SiGe3C4 (P-43m), +2% uniaxial strain along [001]; AM05; computed band gap 1.6 eV